Calculated properties

Compound; Space group; Functional; Inelastic lifetime τ of 2 eV electrons in the G0W0 approximation [fs]; λ_IMFP of electrons at an energy of 2 eV (G0W0) [nm]; λ_IMFP of electrons at an energy of 5 eV (G0W0) [nm]; G0W0 hole lifetime at 2 eV [fs]; G0W0 hole inelastic mean free path at 2 eV [nm]
Ti3NbC4; Pm-3m; G0W0@r²SCAN; 10.5; 4.7; 1.7; 15.0; 10.3